First-principles data

compound  symmetry  theory  canting angle of the magnetic moments [deg]  weak ferromagnetic component of the moment per magnetic ion [μB]
Al2B4Mn4O12Te  I-42m, tetragonal  r2SCAN+U with spin-orbit coupling  0.00  0.039